At the HSE06 ΔSCF on r2SCAN+rVV10 geometries level, an O atom (in C5H7O2; bonded to C, and to 2 La of the surface) of reacted acetylacetone (enol) (split into C5H7O2 (on La) and H (on O)) on bare hexagonal La<sub>2</sub>O<sub>3</sub>(0001) surface (adsorbed at an areal density of 0.83/nm²) (remark: its lab check passed, but had no case like this; the substrate's O line converged slowly; other products may be lower; a little less sure, as it converged slowly) shows a core-level O 1s binding-energy shift (relative to the substrate's own line) of 3.03 eV.

According to r2SCAN ΔSCF, an O atom (neighbours Ga at 1.83 Å (which has 4 O), Zn at 1.95 Å (4 O), Zn at 1.96 Å (4 O); 3.17 Å from the defect) at an O vacancy holding one H (charge -1; as H on metal; the missing O was bonded to 2 Ga and 1 Zn; nearest metals Ga at 1.8 Å, Ga at 1.8 Å, Zn at 2.4 Å, Zn at 3.0 Å and Zn at 3.3 Å) in amorphous oxide of Ga and Zn in the atomic ratio 1:1 (remark: not checked against measurements; a learned potential made the glass; metals trap two of the electrons; without the cell's charged background, about 0.2 eV higher per unit of positive charge) has a core-level O 1s binding-energy shift (relative to its element's mean in the defect-free film) of -0.55 eV.

At the r2SCAN ΔSCF on HSE06 geometries level, an O atom (bonded to 2 Si at 1.61 Å with an angle of 140°; 3.6 Å from the defect's centre; 3.0 Å into the amorphous SiO2 from the interface) at a Si dangling bond (backed by three Si, a centre of the Pb family) with added SH (charge 0; 0.3 Å into the amorphous SiO2 from the interface) in a stack of Si(001)–SiO<sub>2</sub> interface model 3 (remark: atoms' shifts narrowly missed their lab check; one small model of the interface) shows a core-level O 1s binding-energy shift (relative to the same atom without the defect) of -0.18 eV.

At the PBEsol ΔSCF on HSE06 geometries level, an O atom (bonded to 3 Hf at 2.05 to 2.43 Å; 4.3 Å into the amorphous HfO2 from the interface) in a stack of HfO<sub>2</sub> on InGaZn<sub>4</sub>O<sub>7</sub> (both amorphous) (remark: atoms' shifts narrowly missed their lab check; one small model of the interface) shows a core-level O 1s binding-energy shift (relative to the mean line inside the amorphous HfO2) of -0.33 eV, an initial-state part of the O 1s shift (relative to the mean line inside the amorphous HfO2) of -0.21 eV and a final-state (screening) part of the O 1s shift (relative to the mean line inside the amorphous HfO2) of -0.12 eV.

At the HSE06 ΔSCF on r2SCAN geometries level, a Hf dopant on an Al site complexed with a N dopant on an O site in rhombohedral perovskite AlLaO<sub>3</sub> (charge 0, atom: O with 1 Al at 1.84 Å, 1 Hf at 2.04 Å and 4 La at 2.47 to 3.05 Å, 2.0 Å from the defect) (remark: such values missed their lab check) shows a core-level O 1s binding-energy shift (relative to the perfect crystal) of 0.20 eV.

According to r2SCAN ΔSCF, an O atom (neighbours Zn at 1.88 Å (which has 3 O), Zn at 1.98 Å (4 O), Zn at 2.07 Å (4 O), In at 2.17 Å (6 O); 3.48 Å from the defect) at an O vacancy with one H 4.3 Å away (charge -1; as H on metal; the missing O was bonded to 2 In and 2 Zn; the metals nearest to the vacant site are In at 1.7 Å, Zn at 1.9 Å, Zn at 2.0 Å, Zn at 2.6 Å and Zn at 3.3 Å) in a-InGaZnO (In:Ga:Zn = 1:1:2) (remark: not checked against measurements; a learned potential made the glass; it may ionize in a larger cell; metals trap two of the electrons, and in HSE06 such forms are almost never as stable as charge +1; includes a lasting rearrangement of the glass; without the cell's charged background, about 0.2 eV higher per unit of positive charge) has a core-level O 1s binding-energy shift (relative to its element's mean in the defect-free film) of 0.16 eV.

According to HSE06 ΔSCF, an added O atom (bonded to 2 Si at 1.60 to 1.63 Å with an angle of 122°; 2.9 Å into the amorphous Si3N4 from the interface) at interstitial O (charge +1; spin moment 1 μB; 2.9 Å into the amorphous Si3N4 from the interface) in a stack of SiO<sub>2</sub>/Si<sub>3</sub>N<sub>4</sub> interface (remark: atoms' shifts narrowly missed their lab check; one small model of the interface; the mean of any spin-split line; atoms move off their sites; includes this model's interface dipole) has a core-level O 1s binding-energy shift (relative to the mean line inside the amorphous SiO2 without the defect) of 0.08 eV.

At the r2SCAN ΔSCF level, an O atom (neighbours Ga at 1.85 Å (which has 4 O), Ga at 1.87 Å (4 O), Ga at 2.04 Å (5 O); 2.33 Å from the defect) at interstitial H (charge -1; as H on metal; nearest metals Ga at 1.5 Å, Ga at 2.7 Å, Ga at 2.9 Å, In at 3.2 Å and Ga at 3.3 Å) in amorphous oxide of In and Ga in the atomic ratio 1:5 (remark: not checked against measurements; a learned potential made the glass; usually not the lowest form at this charge; includes a lasting rearrangement of the glass; without the cell's charged background, about 0.2 eV higher per unit of positive charge) shows a core-level O 1s binding-energy shift (relative to its element's mean in the defect-free film) of -0.22 eV.